the NiAl(110) slab with one Zn atom substituted at the Ni site 4.2 Å below its Al/Ni-terminated surface was studied in rev-vdW-DF2, where its perpendicular height of zinc measured from the outermost atoms of the clean surface equals -4.11 Å, its Zn displacement from the ideal lattice site equals 0.04 Å, its shortest Zn–Al distance equals 2.56 Å, its shortest Zn–Ni distance equals 2.81 Å, its Zn Bader charge equals -0.94 e and its maximum host-atom displacement equals 0.12 Å.
Within LAK on r2SCAN geometries, a hydroxyl's O at an O vacancy holding two H (charge +2) in amorphous phase of In-Ga-Zn-O with 1:3:2 cation stoichiometry (remark: such values missed their lab check; a learned potential made the glass; some sites include a lasting rearrangement of the glass) is found to have an absolute value of C_Q(¹⁷O), averaged over 6 sites of 6.74 MHz, a lower end of the range of ¹⁷O C_Q magnitudes across 6 sites of 6.09 MHz, a maximum magnitude of the ¹⁷O quadrupolar coupling constant C_Q over 6 sites of 7.60 MHz and a 1σ dispersion in the magnitude of C_Q (e²qQ/h) for ¹⁷O over 6 sites of 0.65 MHz.
Within HISS, a regular As-As bond with added 2 H near the interface of Al2O3 on As-terminated In0.5Ga0.5As(001) (1.2 Å deep in In0.5Ga0.5As, interface 1, top As-terminated In0.5Ga0.5As(001)/Al2O3 interface) (remark: one site in one model; one charge is only metastable; includes a wider rearrangement of the stack; the same calculation in HSE06 missed its lab check) is found to have a (+2/+1) charge transition level above the VBM of In0.5Ga0.5As of 0.98 eV.
the gas-phase ion-pair formation e⁻ + ZrCl3(acac) → ZrCl3⁺ + acac⁻ + e⁻ (acac: acetylacetonato) was studied in ωB97M-V//ωB97X-D3(BJ) (remark: not checked against measurements), where its thermodynamic energy threshold E_thr at 0 K equals 10.31 eV.
gaseous BH(AsH3) (name: (arsine)hydridoboron) was studied in ωB97M-V//ωB97X-D3(BJ), where its B(2p) character of the attached electron's orbital in the anion's rearranged structure equals 84 %, its H(1s) character of the attached electron's orbital in the anion's rearranged structure equals 11 % and its √⟨r²⟩ for the orbital holding the added electron in the rearranged anion equals 2.0 Å.
Within r2SCAN with HSE06 band edges, Ru on Si's site in 3C-SiC (space group F-43m) is found to have a highest stable charge state of 2 e and a lowest charge state that is stable of 0.00 e.
Within LAK on r2SCAN geometries, an O atom (bonded to 1 In, 1 Ga and 2 Zn; 3.46 Å from the defect) at an O vacancy holding one H (charge +1; as H on metal; the missing O was bonded to 3 In and 1 Zn; nearest metals Zn at 1.9 Å, In at 2.2 Å, In at 2.3 Å, In at 2.7 Å and Zn at 3.6 Å) in amorphous In-Ga-Zn oxide (In:Ga:Zn = 1:1:2) (remark: such values missed their lab check; a learned potential made the glass; includes a lasting rearrangement of the glass) is found to have a C_Q(¹⁷O) of -1.70 MHz.
the gas-phase dissociation SiMe2Et → SiMe2 + C2H5 was studied in B2GP-PLYP-D3(BJ)//ωB97X-D3(BJ) (remark: not checked against measurements), where its BDE(0 K) equals 2.52 eV.